At the r2SCAN+SOC level, SeSnZn in P3m1, no. 156 shows a volume of 22 Å³ per atom. At the GLLB-SC level, Cd2HgS3SeZn in Pmm2, no. 25 shows an electron effective mass of 0.12 electron masses. According to SevenNet-l3i5 (machine-learned potential), AgF6SnTl in P312, no. 149 has an elastic constant C44 of 8.33 GPa, a Poisson's ratio (Hill average) of 0.365, a longitudinal speed of sound in a polycrystal of 2.478 km/s, a transverse speed of sound in a polycrystal of 1.141 km/s and an elastic Debye temperature of 140.1 K. At the DFT-LDA level, RbInBr6 in P1 (remark: doubtful: it includes the strain energy of another functional's geometry) shows a formation energy of -1.1 eV per atom. At the HSE06 hybrid DFT level, L12 Rh3Ta shows a density of states within about 0.2 eV of the Fermi level of 0.346 states/eV per atom and a mean Fermi velocity of 7.016 10⁵ m/s. According to HSE06 hybrid DFT, Ag2AlBS4 in I-4, no. 82 ((001) biaxial strain, ε = +0.75%) has a calculated band gap of 3.2 eV. At the OFR2 level, Au2CaSn2 in I4/mmm, no. 139 shows a formation energy of -0.4 eV per atom. At the LAK level, HfNb2Ru3 in P4/mmm shows a formation energy of -0.5 eV per atom. At the DFT (PBEsol) level, TiAg3 in P63/mmc shows a density of states within about 0.4 eV of the Fermi level of 0.997 states/eV per atom, a spin polarisation near the Fermi level of 17.87 %, a shear modulus (Hill average) of 37.06 GPa, a Young's modulus (Hill average) of 100.9 GPa, an elastic constant C11 of 162.5 GPa and an elastic constant C12 of 114.6 GPa. According to optB88-vdW, half-Heusler GeHfPt in F-43m, no. 216 has a hole mass (harmonic mean over directions) of 0.283 m_e, a shear modulus (Hill average) of 61.91 GPa, a Young's modulus (Hill average) of 163.1 GPa, an elastic constant C11 of 208.5 GPa and an elastic constant C12 of 119.0 GPa. Experiment gives GaGeMn (Cu2Sb type, P4/nmm) a saturation moment per atom of 0.553 μB. At the HSE12s level, GaGeMn in Fmmm, no. 69 shows a magnetic moment of 1.4 μB per atom. According to r2SCAN meta-GGA, AuNi4 in R-3m, no. 166 (at 8 GPa) has a change in volume of -3.773 %. At the AM05 level, BIn2NP2 in Cm, no. 8 (uniaxial strain ε = -1.5% along [001]) shows a density of states within about 0.2 eV of the Fermi level of 0.041 states/eV per atom. At the DFT-LDA level, Na2SnGeBr6 in R3 shows a formation energy of -1.3 eV per atom. According to mBJ, CuAgCdSnS4 in I-4 has a hole mass (harmonic mean over directions) of 0.577 m_e. At the HISS level, GeSi5C6 in P31m (on the lattice of SnSi5C6) shows a calculated smallest direct gap of 3.781 eV. According to HSE06 hybrid DFT, τ-AlMn ((110) biaxial strain, ε = -1.6%) (remark: doubtful) has a lowest optical phonon at the zone centre (negative if imaginary) of 253.4 cm⁻¹. At the HSE06 hybrid DFT level, RbBaBi in P63/mmc (on the lattice of RbBaSb) shows a mean distance to the nearest neighbour of 3.607 Å and a mean distance from the Bi site to its 11 nearest neighbours of 3.828 Å. At the PET-OMat-S (machine-learned potential) level, BaLaNO in R3m (remark: doubtful: the cell is unstable against strain in DFT) shows an elastic constant C44 of 16.86 GPa, a Poisson's ratio (Hill average) of 0.393, a longitudinal speed of sound in a polycrystal of 4.201 km/s, a transverse speed of sound in a polycrystal of 1.764 km/s and an elastic Debye temperature of 217.8 K. At the PET-MAD-S 1.6 (machine-learned potential) level, Au4K4S3Se in Pm, no. 6 shows a shear modulus (Hill average) of 4.72 GPa, a Young's modulus (Hill average) of 12.61 GPa, a highest zone-centre vibration of the computed cell of 326.4 cm⁻¹, an energy of mixing from KAuS and KAuSe in the Pnma structure of 0.500 meV/atom, a Poisson's ratio (Hill average) of 0.337 and a longitudinal speed of sound in a polycrystal of 1.985 km/s. According to HSE06 hybrid DFT, Ag5AuCa2Ga4 in Immm, no. 71 has a density of states within about 0.4 eV of the Fermi level of 0.302 states/eV per atom, a highest zone-centre vibration of the computed cell of 223.4 cm⁻¹ and an energy of mixing from CaAg3Ga2 and CaAu3Ga2 in the Cmmm structure of -2.600 meV/atom. At the BLYP level, Cs3BrI2 in P-3m1 shows a volume of 59 Å³ per atom. According to DFT (PBEsol), Ra2AsPH2 in Pm has a calculated band gap of 0.7 eV. At the r2SCAN meta-GGA level, BaGaMg in P4/nmm, no. 129 shows a density of states within about 0.2 eV of the Fermi level of 0.677 states/eV per atom, a Drude plasma energy (mean over directions) of 3.252 eV, a Drude plasma energy (in the basal plane) of 3.927 eV, a Drude plasma energy (along c) of 0.946 eV, a resistivity times mean free path, ρλ (mean over directions) of 20.75 10⁻¹⁶ Ω m² and a resistivity times mean free path, ρλ (in the basal plane) of 14.26 10⁻¹⁶ Ω m². At the r2SCAN meta-GGA level, FePdPt2 in P4/mmm, no. 123 (uniaxial strain ε = +1.5% along [110]) (remark: doubtful) shows a spin polarisation near the Fermi level of -42.50 %. According to mBJ, GeS2 in P3_121, no. 152 has a calculated smallest direct gap of 2.831 eV. According to SCAN+rVV10, MoNbTa2 in F-43m, no. 216 has a formation energy of -0.1 eV per atom. According to r2SCAN meta-GGA, AlTaO4 in C2/c (remark: doubtful) has a lowest optical phonon at the zone centre (negative if imaginary) of 167.9 cm⁻¹, a mean electronic relative permittivity of 4.657 and a long-wavelength refractive index (mean over directions) of 2.158. At the GAM level, Cd3Hg3S2Se4 in P1, no. 1 shows a volume of 31 Å³ per atom. At the LAK level, FeGa12Ru3 in Amm2, no. 38 shows a calculated smallest direct gap of 1.080 eV. According to HSE06 hybrid DFT, beta-HfMo2O8 (uniaxial strain ε = +1.5% along [100]) has a volume of 13 Å³ per atom. At the r2SCAN meta-GGA level, In2AlAsSb2 in I-4m2 (+3% biaxial strain in the (001) plane) shows a volume of 32 Å³ per atom.